1. gas-phase reaction SnH3(tBu) → SnH4 + Me2C=CH2: CCSD(T)//PBE0-D3(BJ) (remark: not checked against measurements) activation enthalpy at 298 K (one step) 345.1 kJ/mol
2. the gas-phase reaction SiH3(NHEt) → SiH4 + HN=CHMe: ωB97M-V//PBE0-D3(BJ) (remark: not checked against measurements) activation enthalpy at 298 K (one step) 314.2 kJ/mol, Gibbs energy of activation at 298 K and 1 bar (one step) 319 kJ/mol, Gibbs energy of activation at 500 K and 1 bar (one step) 321 kJ/mol, Gibbs energy of activation at 700 K and 1 bar (one step) 324 kJ/mol
3. gas-phase reaction Ir(MeCp)(cod) → IrH(cod) + cyclo[C(CH2)CHCHCHCH], cod: 1,5-cyclooctadiene: ωB97M-V//PBE0-D3(BJ) (remark: this method missed its lab check on main-group barriers; the saddle lies below the separated products) activation enthalpy at 298 K (one step) 330.4 kJ/mol
4. gas-phase reaction GeMe3(OiPr) → GeMe3(OH) + propene: r2SCAN-D4//PBE0-D3(BJ) (remark: not checked against measurements) activation enthalpy at 298 K (one step) 238.9 kJ/mol
5. gas-phase reaction CH3C(O)OH + Si(CH3)(OSiH3)3 → CH4 + Si(OSiH3)3(OC(O)(CH3)), second reactant: a molecular model of a methyl; surface modeled: a low-k organosilicate: ωB97M-V//ωB97X-D3(BJ) (remark: not checked against measurements) activation enthalpy at 298 K (from separated reactants, singlet path) 140.4 kJ/mol
6. gas-phase reaction GaCl2(NiPr2) → GaCl2(NHiPr) + propene: ωB97M-V//PBE0-D3(BJ) (remark: not checked against measurements) activation enthalpy at 298 K (one step) 294.5 kJ/mol, Gibbs energy of activation at 298 K and 1 bar (one step) 292 kJ/mol, Gibbs energy of activation at 500 K and 1 bar (one step) 291 kJ/mol, Gibbs energy of activation at 700 K and 1 bar (one step) 290 kJ/mol
7. gas-phase reaction SeH(OEt) → Se + EtOH: CCSD(T)//PBE0-D3(BJ) (remark: not checked against measurements; the products need a change of spin) activation enthalpy at 298 K (one step) 162.4 kJ/mol
8. gas-phase oxidative addition Ir(C2H4)Cp + CH3OH → IrH(C2H4)(CH3O)Cp: PW6B95-D3(BJ)//ωB97X-D3(BJ) (remark: the same calculation in ωB97M-V missed its lab check on activation energies) activation enthalpy at 298 K (from separated reactants, singlet path) -3.1 kJ/mol
9. gas-phase oxidative addition CoCp(CO) + CH3OH → CoH(CH3O)Cp(CO): ωB97M-V//ωB97X-D3(BJ) (remark: this method missed its lab check on activation energies) activation enthalpy at 298 K (from separated reactants, triplet path) 133.8 kJ/mol
10. the gas-phase reaction Hf(NMe2)4 → HfH(NMe2)3 + MeN=CH2: PBE0-D3(BJ) (remark: not checked against measurements; the saddle lies below the separated products) activation enthalpy at 298 K (one step) 180.9 kJ/mol, activation entropy at 298 K and 1 bar (one step) -18 J/(mol K)
11. gas-phase reaction Mo(OtBu)6 → Mo(OH)(OtBu)5 + Me2C=CH2: ωB97M-V//PBE0-D3(BJ) (remark: not checked against measurements) activation enthalpy at 298 K (one step) 183.9 kJ/mol, Gibbs energy of activation at 298 K and 1 bar (one step) 182 kJ/mol, Gibbs energy of activation at 500 K and 1 bar (one step) 182 kJ/mol, Gibbs energy of activation at 700 K and 1 bar (one step) 183 kJ/mol
12. gas-phase formation of TiF3I and SiH2FI from TiF4 and SiH2I2 via ligand exchange: ωB97M-V//ωB97X-D3(BJ) (remark: not checked against measurements) activation enthalpy at 298 K (from separated reactants, singlet path) 65.8 kJ/mol
13. the gas-phase reaction Rh(EtCp)(CO)2 + NH3 → Rh(NH2)(CO)2 + EtCpH: CCSD(T)//PBE0-D3(BJ) (remark: not checked against measurements; the saddle lies below the separated products; the barrier from the reactants' complex may be much higher) activation enthalpy at 298 K (one step, from separated reactants) 129.8 kJ/mol
14. gas-phase reaction SiH3(NEt2) + HF → SiH2F(NEt2) + H2: PBE0-D3(BJ) (remark: not checked against measurements; the barrier from the reactants' complex may be much higher) activation enthalpy at 298 K (one step, from separated reactants) 89.2 kJ/mol, activation entropy at 298 K and 1 bar (one step, from separated reactants) -155 J/(mol K)
15. gas-phase protolysis Pt(MeCp)(CH3)3 + HCl → Pt(CH3)3Cl + MeCpH, MeCpH: 1-methylcyclopentadiene: PW6B95-D3(BJ)//ωB97X-D3(BJ) (remark: the same calculation in ωB97M-V missed its lab check on activation energies; a lower saddle may exist) activation enthalpy at 298 K (from separated reactants, singlet path) 64.7 kJ/mol
16. gas-phase reaction Al(CH3CH(CH3)O)(CH3)2 + Si(OCH3)(OSiH3)3 → Al(OSi(OSiH3)3)(CH3)2 + CH3CH(CH3)OCH3, second reactant: a molecular model of a methoxy group; surface modeled: silica: ωB97M-V//ωB97X-D3(BJ) (remark: not checked against measurements) activation enthalpy at 298 K (from separated reactants, singlet path) 113.6 kJ/mol